Calculated properties

Q: What does GGA-PBE give for Pb5CdTe6 (C2/m)?
A: The shortest distance from Cd to its first shell of neighbours is 3.118 Å and the longest distance from Cd to its first shell of neighbours is 3.134 Å.